With r²SCAN, we obtain for In7Mg2Sr3 (space group R-3m) a bulk elastic modulus of 41 GPa.
Calculations on NaCsAs3 (space group Fmmm) with r2SCAN+rVV10 yield a cell volume per atom of 31.3 Å³ per atom.
With r2SCAN+rVV10, we obtain for C24H22Cl2N4O6 (space group P-1) a stiffness coefficient c11 of 20.4 GPa, a stiffness coefficient c12 of 15.0 GPa, a stiffness coefficient c13 of 12.3 GPa, a stiffness coefficient c22 of 28.1 GPa, a stiffness coefficient c23 of 15.8 GPa and a stiffness coefficient c33 of 29.6 GPa.
With r²SCAN, we obtain for AgBi2IrO6 (space group R3) a CIELAB lightness L* of 50, a colour parameter a* of 1, a CIELAB yellow-blue coordinate b* of 0.00 and a colour coordinate C* (CIELAB) of 1.
With r²SCAN, we obtain for ZnAg2Sr3Ba3 (space group Amm2) a distance between the nearest barium and silver atoms of 3.36 Å, a distance between the nearest barium and zinc atoms of 3.44 Å, a distance between the nearest strontium and zinc atoms of 3.54 Å and a distance between the nearest strontium and silver atoms of 3.58 Å.
Calculations on BaSbTe3 (space group P212121) with r2SCAN+rVV10 yield a CBM effective mass of 0.29 m0.
With r²SCAN, we obtain for ZnGeAsP (space group I212121) an electric field gradient (EFG) Vzz at phosphorus nuclei of -7.37 ×10²¹ V/m² and an asymmetry parameter η of the P EFG tensor of 0.77.
With r²SCAN, we obtain for Ir2TiZr (space group Cmcm) a bulk elastic modulus of 208 GPa.
With r²SCAN, we obtain for AlIrRuY2 (space group Imm2) an unscreened Drude plasma frequency ħω_p of 3.76 eV, a minimum unscreened plasma energy over polarizations of 2.91 eV, a lowest plasmon energy of 12.99 eV, a solar absorptivity of the opaque material of 45 %, a luminous transmittance of a 10 nm thick film of 30 % and a spectral width of the hyperbolic regime of 0.00 eV.
With r²SCAN, we obtain for Ga2AuBaGe (space group P4mm) a mean Bader basin volume V_Bader of Ba of 25.6 Å3, a mean Bader basin volume V_Bader of Au of 26.7 Å3, a mean Bader basin volume V_Bader of Ga of 20.0 Å3 and a mean Bader basin volume V_Bader of Ge of 21.1 Å3.
With r2SCAN+rVV10, we obtain for Na2LiGdI6 (space group C2) an electric field gradient (EFG) Vzz at lithium nuclei of -0.012 ×10²¹ V/m², an asymmetry parameter η of the Li EFG tensor of 0.54, a magnitude of CQ(Li) of 0.011 MHz, a highest ν_NQR(Li) of 0.006 MHz, an electric field gradient (EFG) Vzz at gadolinium nuclei of -1.35 ×10²¹ V/m² and an asymmetry parameter η of the Gd EFG tensor of 0.21.
Calculations on IrYPO (space group P4/nmm) with r²SCAN yield a ρλ figure of merit along the worst transport axis of 604 ×10⁻¹⁶ Ω m².